rev-vdW-DF2 gives CHCHCHCO on Cu(111) a smallest bond length between C of the adsorbate and Cu of the surface of 1.98 Å, a smallest bond length between O of the adsorbate and Cu of the surface of 2.03 Å, a longest C–H bond in the adsorbed species of 1.11 Å, a longest C-C bond length in the adsorbate of 1.41 Å and a carbon–oxygen bond length in the adsorbate of 1.29 Å.